DFT results

According to r2SCAN+rVV10 with HSE06 band edges, cubic ZrO2(111) on a rhombohedral InSe(0001) substrate has a barrier height for holes going from ZrO2 to InSe of -2.38 eV and a barrier height for electrons going from InSe to ZrO2 of 1.49 eV.
At the r2SCAN+rVV10 with HSE06 band edges level, InSe(0001) (P63/mmc) on a trigonal MgBe2N2(0001) substrate shows a barrier height for holes going from InSe to MgBe2N2 of -0.34 eV and a barrier height for electrons going from MgBe2N2 to InSe of -4.64 eV.
At the r2SCAN+rVV10 with HSE06 band edges level, rutile CoF2(110) on an orthorhombic Ca3SiO(001) substrate shows a barrier height for holes going from CoF2 to Ca3SiO of -3.14 eV and a barrier height for electrons going from Ca3SiO to CoF2 of 1.27 eV.
According to r2SCAN+rVV10, tetragonal MgSiAs2(101) on a tetragonal ZnGeAs2(101) substrate, fit 3 (remark: not checked against measurements) has a barrier height for holes going from MgSiAs2 to ZnGeAs2 of -0.59 eV and a barrier height for electrons going from ZnGeAs2 to MgSiAs2 of 0.26 eV.
At the r2SCAN+rVV10 with HSE06 band edges level, tetragonal PdSe(100) on a cubic BAs(111)B substrate shows a barrier height for holes going from PdSe to BAs of -0.36 eV and a barrier height for electrons going from BAs to PdSe of -1.21 eV.
At the r2SCAN+rVV10 with HSE06 band edges level, Fm-3m ThO2(110) on P63/mmc MoS2(0001) shows a barrier height for holes going from ThO2 to MoS2 of -0.39 eV and a barrier height for electrons going from MoS2 to ThO2 of 4.20 eV.
At the r2SCAN+rVV10 with HSE06 band edges level, orthorhombic Ca3SiO(100) on a cubic Ca3SnO(110) substrate shows a barrier height for holes going from Ca3SiO to Ca3SnO of -0.47 eV and a barrier height for electrons going from Ca3SnO to Ca3SiO of -0.16 eV.
At the r2SCAN+rVV10 level, cubic BAs(111)A on a cubic BeS(111)B substrate, fit 2 (remark: not checked against measurements) shows a barrier height for holes going from BAs to BeS of 2.80 eV and a barrier height for electrons going from BeS to BAs of 0.54 eV.